First-principles data

* Si₀.₅Ge₀.₅(100)-2×1 with one H saturating the dangling bond of each dimer atom, etch step (*GeH)(*Si)2SiH + H(g) → (*Si)2SiH2 + *GeH• (H• breaking the Si-Ge dimer bond, from the Si side), at a site with one Si that starts bonded to H at 1.49, Si at 2.35, Si at 2.36 and Ge at 2.46 Å, whose 2.46 Å bond breaks, 1.22 nm² cell: r2SCAN+rVV10 (remark: one random arrangement of the alloy) out-of-plane dipole change per cell with the reaction products still adsorbed (relative to the surface before reaction, positive outwards) -0.01 e Å